Calculations on In in an interstitial position in divanadium nitride (V2N) (No. 162) with DFT-r2SCAN (remark: not checked against measurements) yield a dissolution energy of In, referenced to bulk In of 7.55 eV. With DFT-r2SCAN, we obtain for a Pd dopant on a N site in tantalum nitride (TaN) (No. 189) (remark: not checked against measurements; may not be converged with the cell's size) a defect formation energy of dissolved Pd, chemical potentials set by bulk Pd and N2 of 8.23 eV. Calculations on Ag in an interstitial position in iridium oxide (IrO2) (No. 136) with optB86b-vdW on r2SCAN geometries (remark: not checked against measurements) yield a dissolution energy of Ag, referenced to bulk Ag of 5.68 eV. Calculations on the V_Ti–He complex in titanium monosilicide (TiSi) (No. 62) (He neighbors: 7 Si + 6 Ti, incl. vacancy formation energy, μ(He) from He(g), μ(Ti) from elemental Ti) with RPBE on rescaled r2SCAN geometries (remark: not checked against measurements) yield an E_sol (no ZPE) of 4.26 eV and a dissolution energy with r2SCAN zero-point correction of 4.35 eV.